alpha-quartz GeO₂ (P3₁21, No. 152), scandium dopant on a germanium site; r²SCAN; nearest-neighbor Sc-O distance (charge state +3) 1.87 angstrom; off-center distance of the Sc dopant, charge state +3 1.54 angstrom; nearest-neighbor Sc-O distance (charge state 0) 1.92 angstrom; off-center distance of the Sc dopant, charge state 0 0.64 angstrom; nearest-neighbor Sc-O distance (charge state -1) 1.96 angstrom; off-center distance of the Sc dopant, charge state -1 0.16 angstrom
tetragonal perovskite BaTiO₃, scandium dopant on a titanium site; r²SCAN (remark: the perfect host is probably unstable at 0 K); nearest-neighbor Sc-O distance (charge state +1) 2.02 angstrom; off-center distance of the Sc dopant, charge state +1 0.05 angstrom
LiNbO3-type LiTaO₃, scandium dopant on a tantalum site; DD-RSH-CAM (remark: this charge state isn't settled); nearest-neighbor Sc-O distance (charge state -2) 2.03 angstrom; off-center distance of the Sc dopant, charge state -2 0.02 angstrom